tetragonal Ag6Mg2Zn (space group P4_2/mnm, tetragonal) was studied in DFT-r2SCAN, where its states at the Fermi level equals 0.23 per eV per atom.
orthorhombic AgLa2Pd (space group Amm2, orthorhombic) was studied in DFT-r2SCAN, where its states at the Fermi level equals 0.98 per eV per atom.
Within r2SCAN+rVV10, orthorhombic C10H10Br2CdN2S2 (space group Fdd2, orthorhombic) is found to have a mean electron effective mass of 5.20 electron masses.
The 121Sb Mössbauer spectrum of hexagonal AlSb2Sc6 (space group P-62m, hexagonal) was studied in DFT-r2SCAN, where its isomer shift against InSb (Sb) equals 1.89 mm/s, its quadrupole coupling (Sb) equals -1.20 mm/s, its field gradient Vzz (Sb) equals 2.75 ×10²¹ V/m² and its field gradient's asymmetry (Sb) equals 0.00.